Simulation summary

sigma-5 (210)[001] symmetric tilt grain boundary in fcc Cu with Mo impurity, one segregated atom for every 0.86 nm² of boundary by GGA-PBEsol (remark: only its sign in r2SCAN was checked against measurements) => effect of solute on work of separation, per solute atom, Rice-Wang (positive = cohesion-enhancing, negative = embrittling), ground-state solute site on either fracture surface -0.06 eV
Zr at the Σ5 (310)/[001] symmetric tilt GB in body-centred cubic Mo, one segregated atom for every 0.78 nm² of boundary by RPBE (remark: only its sign in r2SCAN was checked against measurements) => effect of solute on work of separation, per solute atom, Rice-Wang (positive = cohesion-enhancing, negative = embrittling), ground-state solute site on either fracture surface -0.73 eV